According to PET-OMat-S+D3(BJ) (machine-learned potential), monoclinic HfS2Br2 (C2/m, #12) has a Hill shear modulus of 13.36 GPa, a VRH Young's modulus of 33.54 GPa and a ν_VRH of 0.256.

According to SevenNet-0 (machine-learned potential), tetragonal Co11NiZn4C2 (I4mm, #107) has a Hill shear modulus of 60.31 GPa, a VRH Young's modulus of 163.5 GPa, a maximum phonon frequency at Γ (simulation cell) of 581.8 cm^-1, a mixing enthalpy with respect to P4/mmm Ni6Zn2C and P4/mmm Co6Zn2C of 1.329 meV atom⁻¹, a ν_VRH of 0.356 and a polycrystalline longitudinal elastic wave velocity vl of 5.689 km/s.

At the MACE-MPA-0 (machine-learned potential) level, tetragonal ZrPd2Al5 (I4/mmm, #139) shows a Hill shear modulus of 74.68 GPa, a VRH Young's modulus of 189.3 GPa, a C11 of 215.5 GPa, a C12 of 83.16 GPa, a C13 of 99.31 GPa and a C33 of 227.0 GPa.

At the PET-OMAD-S (machine-learned potential) level, hexagonal Zr4GaSnC2 (P-6m2, #187) shows a Hill shear modulus of 78.76 GPa, a VRH Young's modulus of 194.7 GPa, a C11 of 227.2 GPa, a C12 of 70.98 GPa, a C13 of 73.16 GPa and a C33 of 216.6 GPa.

At the MACE-MPA-0 (machine-learned potential) level, Fe2PtCo4Ni2 (C2/m) shows a Hill shear modulus of 88.51 GPa, a VRH Young's modulus of 230.9 GPa, a maximum phonon frequency at Γ (simulation cell) of 241.9 cm^-1, a mixing enthalpy with respect to C2/m Fe2PtNi6 and C2/m Fe2PtCo6 of 6.969 meV atom⁻¹, a ν_VRH of 0.304 and a polycrystalline longitudinal elastic wave velocity vl of 5.527 km/s.

According to MACE-MPA-0 (machine-learned potential), cubic Pu4Se3S (Pm-3m, #221) has a Hill shear modulus of 41.15 GPa, a VRH Young's modulus of 102.3 GPa, a maximum phonon frequency at Γ (simulation cell) of 192.6 cm^-1, a mixing enthalpy with respect to Fm-3m PuSe and Fm-3m PuS of 20.15 meV atom⁻¹, a ν_VRH of 0.243 and a polycrystalline longitudinal elastic wave velocity vl of 3.391 km/s.

At the PET-MAD-S 1.6 (machine-learned potential) level, orthorhombic Nb2Sn3Pb (Fdd2, #43) shows a Hill shear modulus of 48.64 GPa, a VRH Young's modulus of 123.6 GPa, a maximum phonon frequency at Γ (simulation cell) of 236.1 cm^-1, a mixing enthalpy with respect to Fddd NbSn2 and Fddd NbPb2 of 5.277 meV atom⁻¹, a ν_VRH of 0.271 and a polycrystalline longitudinal elastic wave velocity vl of 4.133 km/s.

According to PET-OMat-S (machine-learned potential), tetragonal Pt2CuIn (P4/mmm, #123) has a Hill shear modulus of 61.27 GPa, a VRH Young's modulus of 163.7 GPa, a C11 of 231.6 GPa, a C12 of 124.7 GPa, a C13 of 137.5 GPa and a C33 of 230.8 GPa.

According to PET-MAD-S 1.6 (machine-learned potential), hexagonal FrLuS2 (P63/mmc, #194) has a Hill shear modulus of 25.10 GPa, a VRH Young's modulus of 63.36 GPa, a C11 of 84.09 GPa, a C12 of 26.20 GPa, a C13 of 20.18 GPa and a C33 of 98.58 GPa.

According to PET-MAD-S 1.6 (machine-learned potential), tetragonal Zr4PdAu (P4/mmm, #123) has a Hill shear modulus of 32.73 GPa, a VRH Young's modulus of 88.79 GPa, a C11 of 146.5 GPa, a C12 of 89.38 GPa, a C13 of 95.45 GPa and a C33 of 101.2 GPa.

According to PET-OMat-S (machine-learned potential), TaVCo10Cu4 (Cmmm) has a Hill shear modulus of 77.37 GPa, a VRH Young's modulus of 202.2 GPa, a maximum phonon frequency at Γ (simulation cell) of 264.4 cm^-1, a mixing enthalpy with respect to I4/mmm VCo5Cu2 and I4/mmm TaCo5Cu2 of 6.560 meV atom⁻¹, a ν_VRH of 0.307 and a polycrystalline longitudinal elastic wave velocity vl of 5.349 km/s.

At the DFT-PBEsol level, orthorhombic Y2ScN3 (Cmc21, #36) shows a Hill shear modulus of 50.91 GPa, a VRH Young's modulus of 136.4 GPa and a ν_VRH of 0.340.

According to MACE-MPA-0 (machine-learned potential), monoclinic Nb5Cu (P2/m, #10) has a Hill shear modulus of 42.88 GPa, a VRH Young's modulus of 118.5 GPa, a ν_VRH of 0.382, a polycrystalline longitudinal elastic wave velocity vl of 5.139 km/s, a vt (polycrystal) of 2.249 km/s and an elastic Debye temperature θD of 292.7 K.

At the PET-OMAD-S (machine-learned potential) level, tetragonal ZrMoN (P4/nmm, #129) shows a Hill shear modulus of 133.3 GPa, a VRH Young's modulus of 338.7 GPa, a C11 of 398.6 GPa, a C12 of 178.2 GPa, a C13 of 156.3 GPa and a C33 of 432.0 GPa.

According to PET-OMat-S (machine-learned potential), hexagonal Li2Ba2SbBi (P-6m2, #187) has a Hill shear modulus of 20.73 GPa, a VRH Young's modulus of 49.61 GPa, a C11 of 60.92 GPa, a C12 of 12.09 GPa, a C13 of 16.96 GPa and a C33 of 36.42 GPa.

At the DFT-HSE06 level, K2Al2SeSTe2 (C2) shows a Hill shear modulus of 10.71 GPa, a VRH Young's modulus of 28.15 GPa, a ν_VRH of 0.315, a polycrystalline longitudinal elastic wave velocity vl of 3.502 km/s, a vt (polycrystal) of 1.821 km/s and an elastic Debye temperature θD of 191.0 K.

At the SevenNet-0 (machine-learned potential) level, monoclinic Rb2CaZn2Se2S2 (Cm, #8) shows a Hill shear modulus of 12.12 GPa, a VRH Young's modulus of 31.20 GPa, a maximum phonon frequency at Γ (simulation cell) of 280.8 cm^-1, a mixing enthalpy with respect to C2/m Rb2CaZn2Se4 and C2/m Rb2CaZn2S4 of 3.176 meV atom⁻¹, a ν_VRH of 0.287 and a polycrystalline longitudinal elastic wave velocity vl of 3.280 km/s.

At the DFT-PBEsol level, rhombohedral Mg2FeTaO6 (R3, #146) (remark: not the ground state) shows a Hill shear modulus of 75.50 GPa, a VRH Young's modulus of 196.6 GPa, a C11 of 295.7 GPa and a C12 of 128.3 GPa.

According to SevenNet-l3i5+D3(BJ) (machine-learned potential), KTaO3 (Pm-3m) has a Hill shear modulus of 116.3 GPa, a VRH Young's modulus of 289.8 GPa, a ν_VRH of 0.246, a polycrystalline longitudinal elastic wave velocity vl of 7.073 km/s, a vt (polycrystal) of 4.104 km/s and an elastic Debye temperature θD of 578.2 K. Experiment gives it a shear modulus of 124 GPa, a Young's modulus of 316 GPa, a Poisson's ratio of 0.27 and a Debye temperature of 311 K (single crystal).

According to PET-OMat-S (machine-learned potential), Zr2VTe4 (C2/m) has a Hill shear modulus of 31.54 GPa, a VRH Young's modulus of 79.69 GPa, a ν_VRH of 0.263, a polycrystalline longitudinal elastic wave velocity vl of 3.811 km/s, a vt (polycrystal) of 2.160 km/s and an elastic Debye temperature θD of 241.1 K.

According to MACE-MPA-0 (machine-learned potential), HfTiMoCu (P4mm) has a Hill shear modulus of 50.68 GPa, a VRH Young's modulus of 134.2 GPa, a C11 of 224.1 GPa, a C12 of 95.51 GPa, a C13 of 90.20 GPa and a C33 of 160.9 GPa.

According to PET-OMat-S (machine-learned potential), tetragonal La5NS4 (I4/mmm, #139) has a Hill shear modulus of 40.64 GPa, a VRH Young's modulus of 103.8 GPa, a C11 of 131.8 GPa, a C12 of 75.92 GPa, a C13 of 28.58 GPa and a C33 of 170.5 GPa.

According to SevenNet-0 (machine-learned potential), orthorhombic Fe2Co7Si3 (Immm, #71) has a Hill shear modulus of 49.56 GPa, a VRH Young's modulus of 137.1 GPa, a maximum phonon frequency at Γ (simulation cell) of 354.8 cm^-1, a mixing enthalpy with respect to Fm-3m Fe3Si and Fm-3m Co3Si of -35.69 meV atom⁻¹, a ν_VRH of 0.383 and a polycrystalline longitudinal elastic wave velocity vl of 5.836 km/s.

At the PET-MAD-S 1.6+D3(BJ) (machine-learned potential) level, MgTa2Se3S (Pmn21) shows a Hill shear modulus of 55.23 GPa, a VRH Young's modulus of 135.3 GPa, a maximum phonon frequency at Γ (simulation cell) of 382.2 cm^-1, a mixing enthalpy with respect to Pnnm MgTa2S4 and Pnnm MgTa2Se4 of 13.18 meV atom⁻¹, a ν_VRH of 0.225 and a polycrystalline longitudinal elastic wave velocity vl of 4.436 km/s.

At the PET-MAD-S 1.6 (machine-learned potential) level, monoclinic Sc6As5Se (C2/m, #12) shows a Hill shear modulus of 59.43 GPa, a VRH Young's modulus of 144.6 GPa, a ν_VRH of 0.217, a polycrystalline longitudinal elastic wave velocity vl of 5.809 km/s, a vt (polycrystal) of 3.493 km/s and an elastic Debye temperature θD of 419.9 K.

At the MACE-MPA-0 (machine-learned potential) level, monoclinic MgZn5O6 (C2/m, #12) shows a Hill shear modulus of 69.37 GPa, a VRH Young's modulus of 183.9 GPa, a ν_VRH of 0.326, a polycrystalline longitudinal elastic wave velocity vl of 6.618 km/s, a vt (polycrystal) of 3.365 km/s and an elastic Debye temperature θD of 519.4 K.

At the EAM (force field) level, tetragonal Mg5Zr4 (I4/mmm, #139) shows a Hill shear modulus of 27.81 GPa, a VRH Young's modulus of 74.82 GPa, a C11 of 118.8 GPa, a C12 of 40.92 GPa, a C13 of 78.04 GPa and a C33 of 100.8 GPa.

At the DFT-r2SCAN level, CsBaTeF (P4/nmm) shows a Hill shear modulus of 11.49 GPa, a VRH Young's modulus of 29.98 GPa, a C11 of 37.80 GPa, a C12 of 17.23 GPa, a C13 of 18.64 GPa and a C33 of 47.20 GPa.

According to SevenNet-0 (machine-learned potential), Sr2Cu3Ga4Ge (P-4m2) has a Hill shear modulus of 10.68 GPa, a VRH Young's modulus of 30.16 GPa, a C11 of 73.57 GPa, a C12 of 40.44 GPa, a C13 of 52.81 GPa and a C33 of 81.80 GPa.

According to PET-MAD-S 1.6+D3(BJ) (machine-learned potential), orthorhombic SrAg2TeS (Cmcm, #63) has a Hill shear modulus of 14.85 GPa, a VRH Young's modulus of 40.34 GPa, a maximum phonon frequency at Γ (simulation cell) of 221.7 cm^-1, a ν_VRH of 0.358, a polycrystalline longitudinal elastic wave velocity vl of 3.315 km/s and a vt (polycrystal) of 1.558 km/s.

At the DFT-PBEsol level, SrAg2SnS4 (I222) shows a Hill shear modulus of 15.04 GPa, a VRH Young's modulus of 40.55 GPa, a ν_VRH of 0.348, a polycrystalline longitudinal elastic wave velocity vl of 3.607 km/s, a vt (polycrystal) of 1.742 km/s and an elastic Debye temperature θD of 204.9 K.

According to PET-OMat-S (machine-learned potential), orthorhombic TaNb2Mo3 (Cmmm, #65) has a Hill shear modulus of 57.82 GPa, a VRH Young's modulus of 159.1 GPa, a ν_VRH of 0.376, a polycrystalline longitudinal elastic wave velocity vl of 5.213 km/s, a vt (polycrystal) of 2.324 km/s and an elastic Debye temperature θD of 304.1 K.